Computed values

crystal  space group  system  functional  remark  result
hexagonal La2O3  P-3m1  Al on La's site next to Y on La's site, charge +1, spin 1/2, about C1 symmetry, nucleus: La with 7 O at 2.37 to 2.87 Å, 2.58 Å from the atom with the most spin  HSE06  a lower, rearranged state exists  atomic spin population (Voronoi partitioning) -0.005 electrons; p-orbital spin population in the atom's PAW sphere -0.001 electrons; d-projected spin magnetization within the atom's PAW sphere -0.003 electrons; f-projected spin magnetization within the atom's PAW sphere -0.001 electrons
diamond cubic Si  -  defect pair of an interstitial Cr atom and a substitutional Ga impurity (Cr_i–Ga_Si), charge 0, spin 5/2, about C3v symmetry, nucleus: Ga with 4 Si at 2.33 to 2.47 Å and 1 Cr at 2.51 Å, part of the defect, 2.51 Å from the atom with the most spin  HSE06  -  atomic spin population (Voronoi partitioning) 0.060 electrons; site-projected net spin of s character (PAW sphere) -0.006 electrons; p-orbital spin population in the atom's PAW sphere 0.026 electrons; d-projected spin magnetization within the atom's PAW sphere 0.014 electrons
baddeleyite-type HfO2  -  defect pair of Sn incorporated on the Hf sublattice and Nb incorporated on the Hf sublattice (Sn_Hf–Nb_Hf), charge 0, spin 1/2, about C1 symmetry, nucleus: Sn with 7 O at 2.03 to 2.36 Å, part of the defect, 3.4 Å from the atom with the most spin  r2SCAN on HSE06 geometries  -  atomic spin population (Voronoi partitioning) 0.029 electrons
4H-SiC  P6_3mc  defect pair of a C self-interstitial and Ti incorporated on the Si sublattice (C_i–Ti_Si), 4H polytype, charge -1, spin 1/2, on the quasi-cubic site of Si, about Cs symmetry, nucleus: Si with 4 C at 1.71 to 1.87 Å, 1.71 Å from the atom with the most spin  PBEsol on HSE06 geometries  -  atomic spin population (Voronoi partitioning) 0.010 electrons
sapphire (Al2O3)  -  Hg incorporated on the Al sublattice (Hg_Al), charge +1, spin 1, about C3 symmetry, nucleus: Hg with 6 O at 2.06 to 2.17 Å, part of the defect and with the most spin  r2SCAN on HSE06 geometries  -  atomic spin population (Voronoi partitioning) 0.421 electrons
HfZrO4  Pc  defect pair of W incorporated on the Hf sublattice and Si incorporated on the Hf sublattice (W_Hf–Si_Hf), polar orthorhombic phase, Hf and Zr in alternate (001) planes, charge +1, spin 1/2, about C1 symmetry, nucleus: Zr with 7 O at 2.05 to 2.26 Å, 3.38 Å from the atom with the most spin  HSE06  -  atomic spin population (Voronoi partitioning) 0.005 electrons; site-projected net spin of s character (PAW sphere) 0.003 electrons; d-projected spin magnetization within the atom's PAW sphere 0.003 electrons
zircon (ZrSiO4)  -  defect pair of a Zr vacancy and F incorporated on the O sublattice (V_Zr–F_O), charge 0, spin 1/2, about C1 symmetry, nucleus: Si with 4 O at 1.60 to 1.69 Å, 1.69 Å from the atom with the most spin  r2SCAN on HSE06 geometries  this charge is never the stable one  atomic spin population (Voronoi partitioning) -0.010 electrons
diamond-cubic Ge  -  substitutional Ta impurity (Ta_Ge), at the measured lattice, charge -1, spin 1, about Td symmetry, nucleus: Ge with 3 Ge at 2.44 Å and 1 Ta at 2.52 Å, 2.52 Å from the atom with the most spin, mean of 4 alike  r2SCAN on HSE06 geometries  -  atomic spin population (Voronoi partitioning) 0.047 electrons